Calculated properties

- VRh2Ni in P4/mmm: AM05 density of states within about 0.2 eV of the Fermi energy 0.979 states/eV per atom, mean Fermi velocity ⟨vF⟩ 2.653 10⁵ m/s